Calculations on Li substituting for Al in NiAs-type AlAs (space group P63/mmc) (1 in 18) with rMS-RPBEl (remark: doubtful: it includes the strain energy of another functional's geometry) yield a substitution energy of 0.1 eV. Calculations on a 2D form of InTaOBr4 (space group C2) (2-layer stack) with HSE06 yield an electron effective mass of 0.48 m0.